DFT results

With r2SCAN+rVV10, we obtain for the Ti(10-10)/NbO2(100) interface (remark: this method failed a lab check: work of separation) an interface separation energy of 4.00 J m-2.